Computed values

compound	space group	system	theory	remark	result
sapphire (Al<sub>2</sub>O<sub>3</sub>)	-	Ga<sub>Al</sub>–La<sub>Al</sub> complex, charge -1, spin 1/2, about C1 symmetry, nucleus: O with 3 Al at 1.82 to 1.94 Å, 1 Ga at 2.13 Å and 1 La at 2.80 Å, 2.13 Å from the atom with the most spin	r2SCAN on HSE06 geometries	this charge is never the stable one; in a test radical the isotropic part was over 25% off the all-electron value	isotropic hyperfine interaction with the oxygen-17 nucleus -180 MHz; ¹⁷O dipolar hyperfine coupling T (A∥ = a<sub>iso</sub> + 2T) -17.3 MHz
monoclinic HfO2	P21/c	Sc on Hf's site next to Zr on Hf's site, charge 0, spin 1/2, about C1 symmetry, nucleus: O with 2 Hf at 2.02 to 2.11 Å and 1 Sc at 2.06 Å, 2.77 Å from the atom with the most spin	hybrid DFT (HSE06)	-	isotropic hyperfine interaction with the oxygen-17 nucleus -6.34 MHz; ¹⁷O dipolar hyperfine coupling T (A∥ = a<sub>iso</sub> + 2T) -6.02 MHz; ¹⁷O NQCC 0.70 MHz; asymmetry of the EFG tensor 0.50; Voronoi atomic spin population ρ 0.034 electrons; spin-up minus spin-down s occupation in the atom's PAW sphere 0.001 electrons
monoclinic ZrO2	P21/c	Cl on O's site next to interstitial O, charge -2, spin 1/2, on the O site with 3 Zr at a mean 2.09 Å, about C1 symmetry, nucleus: O with 4 Zr at 2.12 to 2.28 Å, 2.12 Å from the atom with the most spin	r2SCAN on HSE06 geometries	in a test radical the isotropic part was over 25% off the all-electron value	isotropic hyperfine interaction with the oxygen-17 nucleus -2.96 MHz; ¹⁷O dipolar hyperfine coupling T (A∥ = a<sub>iso</sub> + 2T) -5.85 MHz
tetragonal GeO<sub>2</sub>	-	Ir<sub>Ge</sub> defect, charge +1, spin 1, about D2h symmetry, nucleus: O with 3 Ge at 1.88 to 1.92 Å, 3.46 Å from the atom with the most spin, mean of 4 alike	PBEsol on HSE06 geometries	-	isotropic hyperfine interaction with the oxygen-17 nucleus -2.54 MHz; ¹⁷O dipolar hyperfine coupling T (A∥ = a<sub>iso</sub> + 2T) -0.48 MHz; ¹⁷O NQCC 7.83 MHz; Voronoi atomic spin population ρ 0.007 electrons
ordered Hf<sub>0.5</sub>Zr<sub>0.5</sub>O<sub>2</sub>	Pc	Au<sub>Hf</sub> defect, polar orthorhombic phase, Hf and Zr in alternate (001) planes, charge -2, spin 1/2, about C1 symmetry, nucleus: O with 1 Hf at 2.14 Å, 2 Zr at 2.15 to 2.23 Å and 1 Au at 2.24 Å, 2.24 Å from the atom with the most spin	r2SCAN on HSE06 geometries	in a test radical the isotropic part was over 25% off the all-electron value	isotropic hyperfine interaction with the oxygen-17 nucleus -56.4 MHz; ¹⁷O dipolar hyperfine coupling T (A∥ = a<sub>iso</sub> + 2T) -15.2 MHz
beta-Ga<sub>2</sub>O<sub>3</sub>	C2/m	Rh<sub>Ga</sub> defect, charge +1, spin 1/2, on the Ga site with 6 O at a mean 2.00 Å, about Cs symmetry, nucleus: O with 2 Ga at 1.88 Å and 1 Rh at 1.93 Å, 1.93 Å from the atom with the most spin	DD-PBE0 on HSE06 geometries	-	isotropic hyperfine interaction with the oxygen-17 nucleus -18.5 MHz; ¹⁷O dipolar hyperfine coupling T (A∥ = a<sub>iso</sub> + 2T) -26.3 MHz; ¹⁷O NQCC 4.61 MHz; Voronoi atomic spin population ρ 0.151 electrons
B1 MgO	-	B<sub>Mg</sub>–Na<sub>Mg</sub> complex, charge -1, spin 1/2, about Cs symmetry, nucleus: O with 5 Mg at 1.95 to 2.05 Å, 2.75 Å from the atom with the most spin, mean of 2 alike	DD-PBE0 on HSE06 geometries	-	isotropic hyperfine interaction with the oxygen-17 nucleus -45.1 MHz; ¹⁷O dipolar hyperfine coupling T (A∥ = a<sub>iso</sub> + 2T) -4.82 MHz; ¹⁷O NQCC 1.76 MHz; Voronoi atomic spin population ρ 0.043 electrons
α-quartz SiO2	P3221	Ga on Si's site next to interstitial Li, charge -1, spin 1/2, about C1 symmetry, nucleus: O with 2 Si at 1.60 to 1.61 Å, 3.35 Å from the atom with the most spin	r2SCAN on HSE06 geometries	this charge is never the stable one; in a test radical the isotropic part was over 25% off the all-electron value	isotropic hyperfine interaction with the oxygen-17 nucleus -35.8 MHz; ¹⁷O dipolar hyperfine coupling T (A∥ = a<sub>iso</sub> + 2T) -2.18 MHz
cubic O<sub>3</sub>Y<sub>2</sub>	Ia-3	Al<sub>Y</sub> defect, charge +1, spin 1/2, on the Y site with 6 O at a mean 2.28 Å, about C1 symmetry, nucleus: O with 1 Al at 1.87 Å and 3 Y at 2.39 to 2.57 Å, 2.77 Å from the atom with the most spin	PBEsol on HSE06 geometries	-	isotropic hyperfine interaction with the oxygen-17 nucleus -6.63 MHz; ¹⁷O dipolar hyperfine coupling T (A∥ = a<sub>iso</sub> + 2T) -20.6 MHz; ¹⁷O NQCC -1.77 MHz; Voronoi atomic spin population ρ 0.137 electrons
hexagonal BN	-	Mg<sub>B</sub>–O<sub>N</sub> complex, at the measured lattice, charge +1, spin 1/2, about Cs symmetry, nucleus: O with 2 B at 1.41 Å and 1 Mg at 1.95 Å, part of the defect, 2.78 Å from the atom with the most spin	PBEsol on HSE06 geometries	-	isotropic hyperfine interaction with the oxygen-17 nucleus 3.16 MHz; ¹⁷O dipolar hyperfine coupling T (A∥ = a<sub>iso</sub> + 2T) 0.29 MHz; ¹⁷O NQCC -5.15 MHz; Voronoi atomic spin population ρ 0.002 electrons
wurtzite OZn	-	Na<sub>Zn</sub>–S<sub>O</sub> complex, charge 0, spin 1/2, about C3v symmetry, nucleus: O with 3 Zn at 1.91 to 1.94 Å and 1 Na at 2.13 Å, 3.44 Å from the atom with the most spin, mean of 3 alike	PBEsol on HSE06 geometries	this charge is never the stable one; not a gapped ground state in this method	isotropic hyperfine interaction with the oxygen-17 nucleus -2.46 MHz; ¹⁷O dipolar hyperfine coupling T (A∥ = a<sub>iso</sub> + 2T) -6.56 MHz; ¹⁷O NQCC 3.91 MHz; Voronoi atomic spin population ρ 0.045 electrons